First-principles data

- Cd2SSe [R3m], neutral Se vacancy (site 1 of 4), 48-atom cell, from the pure elements: GGA-PBEsol E_form 2.54 eV
- ZnSnAsSb [I2_12_12_1], tin-site aluminum, 1 of 8 replaced: HSE (remark: doubtful: it includes the strain energy of another functional's geometry) ΔE_sub -0.12 eV
- Ti2MnIn [P4/mmm], (1 1 0) slab, t_film = 6.4 Å: r²SCAN average DOS within approximately ±0.2 eV of the Fermi level 0.657 states/eV per atom
- Zr2TiGaC [Cmcm]: r2SCAN+D3(BJ)-ATM volume per atom 16.5 Å^3/atom
- La2Pd6Sn [P-3m1], (10-11) surface, 15.4 Å film: r²SCAN mean NN distance 2.718 Å, separation of the film's two opposite outermost atomic planes 14.57 Å, min. internuclear distance 2.608 Å
- DyNi2Ge2 [I4/mmm], (100) surface, 4.0 Å film: GGA-PBEsol surface energy γ 1.50 J/m2
- Ba2SH2 [P-3m1]: r²SCAN stiffness matrix element C44 22.63 GPa, Voigt-Reuss-Hill Poisson ratio ν_VRH 0.258, longitudinal wave speed c_L in a polycrystal 3.995 km/s, transverse sound velocity v_t of the polycrystalline aggregate 2.282 km/s, θ_D from the mean sound velocity 255.3 K
- Ag2GeS3 [Imm2], (010) surface, 11.6 Å film: BEEF-vdW VBM depth below vacuum 5.48 eV
- NbW4MoC6 [P-6m2], neutral molybdenum on the tungsten site (site 1 of 2), 48-site supercell, all Δμ = 0 relative to the elemental phases: r²SCAN E_form 0.03 eV
- orthorhombic SiS2, silicon-site rhodium, doped with 10% rhodium: HSE (remark: doubtful) theoretical maximum gap around the Fermi energy 1.429 eV
- ordered Hf0.5Ti0.5TaGe [I4mm]: SOGGA average DOS within approximately ±0.4 eV of the Fermi level 0.541 states/eV per atom
- Fe2Pt3Ni [P4/mmm], (1 1 0) slab, t_film = 7.6 Å: GGA-PBEsol WF 5.14 eV
- Ti8C3N2 [C2/m], titanium-site lead (next to 3 C and 1 N), 1 of 16 replaced: HSE (remark: doubtful: it includes the strain energy of another functional's geometry) ΔE_sub 6.00 eV
- Mg3Y2Sc [P4/mmm]: HSE theoretical band-gap energy 0.00 eV
- Ru2Co2CuAl5 [P4/mmm], neutral ruthenium on the aluminum site (next to 6 Al, 4 Cu and 4 Ru), 40-site supercell, all Δμ = 0 relative to the elemental phases: DFT-LDA (remark: doubtful: it includes the strain energy of another functional's geometry) E_form 1.98 eV
- arsenopyrite-type FeAsTe: SevenNet-l3i5 (machine-learned potential) volume per atom 18.4 Å^3/atom
- Mn3Ge2 [R-3m]: GGA-PBEsol volume per atom 13.0 Å^3/atom
- MgCd4ZnS6 [Pm]: HSEsol theoretical maximum gap around the Fermi energy 2.348 eV, theoretical ε(lowest unoccupied) − ε(highest occupied) 2.348 eV
- ordered Hf0.5Ti0.5SiO4 [Immm]: r2SCAN+rVV10 (remark: doubtful: it includes the strain energy of another functional's geometry) formation enthalpy -3.20 eV atom⁻¹
- ScAgGa, film, in (100) orientation,, ~9 Å thick ({11-20} of the parent hexagonal lattice): BEEF-vdW theoretical band-gap energy 0.00 eV
- luzonite (Cu3AsS4), arsenic-site tellurium, 1 of 5 replaced: r2SCAN+rVV10 ΔE_sub 1.32 eV
- AgSn5 [Fmmm], neutral tin vacancy (13-fold site), Ag-rich limit, 24-atom supercell: DFT-LDA (remark: doubtful: it includes the strain energy of another functional's geometry) E_form 0.87 eV
- ZrTiPd [I4mm], titanium-site hafnium, 1 of 9 replaced: WC average DOS within approximately ±0.4 eV of the Fermi level 0.814 states/eV per atom
- ordered BeHg0.5Zn1.5S3 [C2], (1 0 0) slab, t_film = 5.6 Å: sX-LDA VBM depth below vacuum 6.81 eV
- CaCuZnAl [R3m]: DFT-LDA average DOS within approximately ±0.4 eV of the Fermi level 0.423 states/eV per atom
- MgTi2Ir2 [P4/mbm]: GGA-PBEsol bulk modulus K 176 GPa
- CsAgS3 [C2/c], (0 0 1) slab, t_film = 10.3 Å: HSE electron affinity (EA) 2.65 eV
- Ag5Ga4 [I4/mmm], (100) surface, 9.9 Å film: HSE (remark: doubtful) WF 4.09 eV
- Mg13Ag2 [P-1], silver-site lead, 1 of 6 replaced: DFT-LDA (remark: doubtful: it includes the strain energy of another functional's geometry) ΔE_sub 0.55 eV
- Cr4VTe8 [P-3m1]: DFT-LDA average DOS within approximately ±0.4 eV of the Fermi level 0.647 states/eV per atom, electron spin polarization in an energy window around E_F 68.17 %, highest spin moment of any atom 3.019 μ_B
- InAl2AsSb2 [Imm2], (0 1 0) slab, t_film = 12.9 Å: GGA-PBEsol surface energy γ 0.62 J/m2
- ordered ZrSe0.25S0.75 [C2]: SevenNet-0+D3(BJ) (machine-learned potential) volume per atom 18.2 Å^3/atom